W3O6(P2O7) (space group Amm2, No. 38) by r2SCAN+rVV10 -> highest plasma frequency 4.62 eV, ratio of the highest to the middle plasma frequency 9.8
Cs6Cd6Te11 (space group P1), no spin by r2SCAN+rVV10 -> density 5.13 g/cm³, cohesive energy 2.61 eV/atom
(1 3 1) Ca3Mg5Zn10 surface (space group Cc, No. 9) by r2SCAN -> surface energy 0.95 J/m²
Na2PbNiO4 (space group C2/m, No. 12) by r2SCAN+U -> volume 11.8 Å³ per atom
MgCrRhS4 (space group Imma, No. 74) by HSE06 -> calculated band gap 2.08 eV
murdochite-type Mg6MnO8 by HSE06 -> calculated least direct gap 4.78 eV, density 3.74 g/cm³, energy above competing phases -13 meV/atom
TiO2 (space group Pbcn), (100) surface by r2SCAN -> ionization potential 8.09 eV [measured: TiO2 (phase not stated): ionisation energy 7.3 eV]
CoBO3 (space group C2/c) by r2SCAN -> bulk modulus 288 GPa
BaAu12 (space group Fm-3c, No. 226) by r2SCAN -> highest vibration at Γ, without the longitudinal shift 158 cm⁻¹, lowest optical vibration 30 cm⁻¹, frequency of Ba in step with its own copies 65 cm⁻¹
MgSb3Te2 (space group P-3m1, No. 164) by r2SCAN+rVV10, from the optical spectrum -> plasma energy of the free electrons 3.98 eV
TlCuZrS3 (space group Cmcm, No. 63) by r2SCAN -> formation energy -1.19 eV per atom
(1 1 -1) Li10Au3Zn4GaAl2As10 surface (space group C2, No. 5) by r2SCAN -> surface energy 0.53 J/m²
cubic perovskite barium ruthenium trioxide, double counting: following, bands: r2scan, kelvin: 600 by r2SCAN+DMFT at 600 K -> resistivity's change with a tenth of the assumed scattering rate 30 %, paramagnet's electronic thermal conductivity at 600 K by DMFT 7.7 W/(m K)
CaSn2N2 (space group R-3m, No. 166) by HSE06+D3 -> net magnetic moment 0.00 μB per atom
ordered Cd0.5Zn0.5Se (space group I-42d, No. 122) by HSE06 -> net magnetic moment 0.00 μB per atom
Tm5S7 (space group C2/m, No. 12) by r2SCAN+rVV10, for the best-conducting or the mean polarisation -> energy of the lowest plasmon for the best-conducting or the mean polarisation 1.34 eV
CrRhF6 (space group P312, No. 149) by r2SCAN+U -> calculated band gap 2.02 eV
Sb2S5 (antimonic sulfide) (space group P2_1, No. 4) by a fit to the RPA's screening (on r2SCAN's bands) -> inverse range of the screening 1.19 Å⁻¹
Ti2O2N (space group P-3m1, No. 164) by r2SCAN -> volume 10.8 Å³ per atom
(01-12) KIn2Sb2 surface (space group R-3m, No. 166) by r2SCAN+rVV10 -> work function 3.20 eV
Al5Nb3O12 (space group P-3c1, No. 165) by r2SCAN+rVV10 -> shear modulus 137 GPa, Young's modulus 335 GPa
Tm2BeB3C2 (space group Amm2) by r2SCAN -> formation energy -0.50 eV per atom
(11-20) Bi4CuSnIr7Te3Se8 surface (space group R3, No. 146) by r2SCAN (remark: may be polar) -> surface energy 0.95 J/m²
Fe7Ga4Al20 (space group Pm-3) by PBEsol -> shear modulus 67 GPa, Young's modulus 171 GPa